- Al<sub>6</sub>GaP<sub>3</sub>As<sub>4</sub> (space group P-1), neutral antisite phosphorus on the arsenic sublattice (next to 5 Al and 1 Ga), calculated in a cell of 28 atoms: DFT (r2SCAN) average outward movement of the atoms coordinating the defect site -0.077 Å, maximum change in position of a host atom 0.112 Å
- CaIrFeGe2 (space group I-4m2), Ba substituting for Ca, 1 in 5: r2SCAN+rVV10 (remark: doubtful: it includes the strain energy of another functional's geometry) substitution energy 0.91 eV
- Ti<sub>2</sub>B (space group C2/m): hybrid DFT (HSE06) calculated energy band gap 0.00 eV
- Pd<sub>2</sub>Pt<sub>5</sub>Fe<sub>5</sub>, (100) film, approximately 12 Å thick, indexed in the ordered unit cell, with Mn on the outermost Fe sites: hybrid DFT (HSE06) calculated energy band gap 0.00 eV
- AlInN<sub>2</sub> (space group Cm), antimony substitutional on nitrogen (site 2 of 6), substituted fraction x = 1/16: hybrid DFT (HSE06) calculated largest energy gap near the Fermi level 0.297 eV, calculated energy separation between the highest filled and lowest empty states 0.297 eV; vs lab value: Al0.5In0.5N (alloy, wurtzite, P63mc): optical gap 2.56 eV (film, sputtered on sapphire, degenerate n-type 10^20-10^21 cm-3, Burstein-Moss shifted)
- CaInBr3, (010) film, about 14 Å thick, with Li for the outermost In: hybrid DFT (HSE06) calculated energy band gap 4.02 eV
- Al<sub>4</sub>N<sub>2</sub>PAs (space group P3m1): DFT (r2SCAN) lattice constant a 3.524 Å, lattice parameter c 11.52 Å
- (010)-oriented YGe<sub>2</sub>NbO<sub>6</sub> surface (space group Amm2), t<sub>film</sub> = 9.3 Å: DFT-PBEsol E<sub>vac</sub> − E<sub>VBM</sub> 6.29 eV